Calculated properties

Crystal & Case & Theory & Remark & Result \\
\hline
amorphous SiO₂ surface at a coverage of 4.1 F atoms per nm² & C atom (in C4H12HfO4; bonded to 3 H and O; C-O 1.45 Å) of reacted Hf(OMe)4 (split into C3H9HfO3 (on O) and CH3O (on Si)), adsorbate coverage of 0.69 per nm² & r2SCAN ΔSCF on r2SCAN+rVV10 geometries & its lab check passed, but had no case like this; one small patch, and a learned potential made the glass; the surface is metastable, as it has a lower form; other products may be lower & core-level C 1s binding energy (from the vacuum level of the adsorbate-free surface, calibrated to one measured line) 292.22 eV \\
bare Ru(0001) slab & C atom (in C10H24N3W; bonded to N and 3 C; one of 2 alike) of reacted W(NtBu)2(NMe2)2 (split into C10H24N3W (on Ru) and C2H6N (on Ru)), adsorbate coverage of 0.63 per nm² & r2SCAN ΔSCF on r2SCAN+rVV10 geometries & its lab check passed, but had no case like this; other products may be lower & core-level C 1s binding energy (from the Fermi level, calibrated to one measured line) 285.91 eV \\